At the DFT-r2SCAN level, AgRuO3 [R-3c] shows a calculated density of 6.71 g/cm3, a formation energy ΔEcp relative to the most competing phases of -18 meV/atom and an atomization energy per atom of 4.34 eV atom⁻¹. At the DFT-PBE level, strontium hexafluorozirconate (SrZrF₆) [Fm3̄m] shows a calculated density of 2.73 g/cm3, a formation energy ΔEcp relative to the most competing phases of -33 meV/atom and an atomization energy per atom of 5.70 eV atom⁻¹. At the r2SCAN+D4 level, IrTeCl [Pmn21] shows a calculated density of 8.57 g/cm3. According to optB86b-vdW, Sn3Br2Cl4 [Pnma] has a calculated density of 4.40 g/cm3 and a formation energy ΔEcp relative to the most competing phases of 3 meV/atom. According to r2SCAN+D4, FeOCl-type zirconium nitride bromide has a calculated density of 4.69 g/cm3 and a formation energy ΔEcp relative to the most competing phases of 33 meV/atom. At the DFT-r2SCAN level, black orthorhombic caesium lead triiodide shows a calculated density of 4.90 g/cm3, a formation energy ΔEcp relative to the most competing phases of 16 meV/atom and an atomization energy per atom of 2.65 eV atom⁻¹. According to r2SCAN+U, Mn₂CoHF₅ [P2/m] has a calculated density of 4.00 g/cm3 and a formation energy ΔEcp relative to the most competing phases of 186 meV/atom. According to r2SCAN+rVV10, BaSiN2 [Cmce] has a calculated density of 5.33 g/cm3, a formation energy ΔEcp relative to the most competing phases of -134 meV/atom and an atomization energy per atom of 5.61 eV atom⁻¹.